- oxygen interstitial close to the amorphous HfO<sub>2</sub>/amorphous In<sub>3</sub>GaZn<sub>2</sub>O<sub>8</sub> interface, 4.3 Å from interface 2 inside amorphous In<sub>3</sub>GaZn<sub>2</sub>O<sub>8</sub>, coordinated by 1 In + 2 O in the +2 charge state and by 3 In + 1 Zn in the -2 state: DFT-r2SCAN (remark: one site in one model; a metastable level in HSE06; the glass itself may hold the carrier; includes a wider rearrangement of the stack; not converged with the cell's size; the same calculation in HSE06 missed its lab check) (0/-1) charge transition level above the VBM of amorphous In<sub>3</sub>GaZn<sub>2</sub>O<sub>8</sub> 0.58 eV, (-1/-2) charge transition level above the VBM of amorphous In<sub>3</sub>GaZn<sub>2</sub>O<sub>8</sub> 0.26 eV
- initially bare 4H-SiC(11-20), after adsorbing 7.5 Cl per nm², removal of one surface atom as SiCl(g), 1.07 nm² cell: r2SCAN+rVV10 (remark: not checked against measurements; an upper bound) energy of removal at the most favourable site found, using surface ligands where any are needed 4.71 eV